At the r2SCAN level, a free-standing 0.5 nm thick (100) film of Ta in Im-3m (3 atomic layers, 300 K, current along [011]) (remark: not checked against measurements) shows a G_ball/W of 6.91 G₀/nm, an area-normalized ballistic conductance of 1.08 ×10¹⁵ S/m², a ballistic conductance per unit area relative to bulk of 0.634 and a relative conductivity σ/σ_bulk (constant-τ approximation, same τ for both) of 0.590.